First-principles data

| Compound | Symmetry | Case | Theory | Remark | Result |
|---|---|---|---|---|---|
| AgY4Si3As2 | No. 166 | - | r2SCAN | - | net magnetic moment 0.00 μB/atom |
| wolframite-type indium tantalate | - | - | DD-r2SCANH with spin-orbit coupling | - | theoretical band gap 6.20 eV |
| ordered Ba0.25Sr0.75O2 | No. 65 | (100) slab | r2SCAN+rVV10 | from the mean of two faces 0.4 eV apart; the crystal distorts in a learned potential | semilocal ionisation energy 4.95 eV; semilocal electron affinity 1.83 eV |
| manganese nickel zinc nitride MnNi2ZnN | No. 123 | - | r2SCAN | - | volume 11.0 Å³/atom |
| Yb2NiZnSn2 intermetallic | No. 26 | (011) slab | RPBE | - | adsorption energy of N by RPBE -0.11 eV |
| Ni3Mo2Si Laves phase | - | - | r2SCAN | - | volume 12.0 Å³/atom |
| lanthanum yttrium magnesium oxide LaYMgO4 | No. 62 | - | r2SCAN | - | bulk modulus 109 GPa |
| ScNbFeAl3 | P-3m1 | - | r2SCAN | - | mean energy of a set of vacancies 2.09 eV |
| TaS2Br2 | No. 12 | - | r2SCAN+rVV10 | - | shear modulus 16 GPa; Young's modulus 41 GPa |
| HfZr2Pd2 intermetallic | No. 129 | - | r2SCAN | - | shear modulus 56 GPa; Young's modulus 147 GPa |
| SnCd12Hg5Se6S12 | No. 8 | - | r2SCAN | - | electronic permittivity by r2SCAN 6.85 |
| rubidium cadmium arsenide RbCdAs | No. 129 | - | r2SCAN+rVV10 | - | volume 28.8 Å³/atom |